H diffusion along the Σ13 (320)[001] symmetric tilt grain boundary in fcc Cu / DFT-r2SCAN (remark: this method missed its lab check) / H interstitial migration barrier along [001] 0.22 eV / H interstitial migration barrier along [2-30] 0.62 eV